First-principles data

compound & space group & case & theory & remark & E$_{f}$ [eV] \\
\hline
PtRu$_{2}$Sc$_{3}$ & P$\bar{3}$m1 & neutral V$_{Pt}$ center, vs. pure elements, 36 atoms/cell & HSE & doubtful: it includes the strain energy of another functional's geometry & 4.2 \\
V$_{8}$TiHfSi$_{6}$ & C2 & neutral Hf$_{V}$ center, vs. pure elements, 32 atoms/cell & r2SCAN+D3(BJ)-ATM & doubtful: it includes the strain energy of another functional's geometry & 0.2 \\
SnPb$_{3}$Se$_{2}$Te$_{2}$ & R3m & neutral Sn$_{Se}$ center (next to 6 Pb), vs. pure elements, 32 atoms/cell & LAK & doubtful: it includes the strain energy of another functional's geometry & 3.1 \\
La$_{6}$GeBi$_{2}$Te$_{3}$ & C2/m & neutral La$_{i}$ center, vs. pure elements, 36 atoms/cell & rev-vdW-DF2 & doubtful: it includes the strain energy of another functional's geometry & 3.3 \\